DFT results

compound & symmetry & system & method & remark & result \\
\hline
6H-SiC & P63mc & -1.2% biaxial strain in the (11-20) plane & PBEsol & - & out-of-plane strain ε⊥ for the (11-20) orientation 0.456 % \\
Ti4InAl3 & #65 & - & optB88-vdW & doubtful: it includes the strain energy of another functional's geometry & formation energy per atom -0.33 eV/atom \\
InGa3Al2N6 & P3m1 & +2.4% biaxial strain in the (0001) plane, other dimensions held & PBE & - & harmonic mean of the directional hole effective masses 0.580 m0; strain energy per atom 16.37 meV/atom; average in-plane stress (tensile positive) 8.725 GPa \\
Ba2TiMoO6 & #123 & -1% biaxial strain in the (001) plane & PET-OMAD-S (machine-learned potential) & - & strain energy per atom 2.959 meV/atom; average in-plane stress (tensile positive) -3.803 GPa \\